Computed values

AgCdInMgS4 (Cm), +5.4% shear, axes [001] and [010] by r2SCAN meta-GGA -> threshold energy for strong absorption (10 per micrometer) 3.246 eV, R(589 nm) 18.23 %, 589 nm refractive index 2.476, absorption index k at 589 nm 0.170, 193 nm refractive index 2.277, absorption index k at 193 nm 1.353
MnO8Sc2Te (Cmmm), spins antiparallel between neighbouring (110) planes by HSE06 hybrid DFT -> threshold energy for strong absorption (10 per micrometer) 3.570 eV, R(589 nm) 15.12 %, 589 nm refractive index 2.273, absorption index k at 589 nm 0.000, 193 nm refractive index 2.055, absorption index k at 193 nm 0.815
CaNbO6V (Cm), +1.5% shear, axes [010] and [100] by r2SCAN meta-GGA -> threshold energy for strong absorption (10 per micrometer) 3.070 eV, R(589 nm) 17.08 %, 589 nm refractive index 2.409, absorption index k at 589 nm 0.000, 193 nm refractive index 2.028, absorption index k at 193 nm 1.258
yavapaiite-type GeO8P2Sr (C2/m) by vdW-DF2 -> threshold energy for strong absorption (10 per micrometer) 4.488 eV, R(589 nm) 8.223 %, 589 nm refractive index 1.804, absorption index k at 589 nm 0.000, 193 nm refractive index 1.840, absorption index k at 193 nm 0.207